First-principles data

| Compound | System | Method | Remark | log10 of the rate constant from the adsorbed state in s⁻¹ at 250 °C |
|---|---|---|---|---|
| non-crystalline InGaZnO4 with 6.9 surface OH groups per square nanometer | reaction Ru(tmm)(CO)3 → Ru(tmm)(CO)2* + CO (Ru(tmm)(CO)3 = tricarbonyl(trimethylenemethane)ruthenium) at a full inhibitor layer of (dimethylamino)trimethylsilane (bound by SiMe3(NMe2) + H* → SiC3H9* + C2H7N; 3.4 per nm²), A = 1.16 nm², P = 10 Pa | transition-state theory on optB88-vdW//r2SCAN+rVV10 | not checked against measurements; a structure isn't fully relaxed; from a constrained structure, not a true saddle; one patch of a glass that a learned potential made; the slab has a lower form; with estimated vibrations | -23.9 |